Within r2SCAN+rVV10, Cr on Sb's site in stibnite Sb2S3 [Pnma] (on the 4c site with 5 S neighbours at a mean 2.70 Å) (remark: this charge state isn't settled) is found to have a Bader charge of the Cr atom (defect charge +3) of 1.38 e.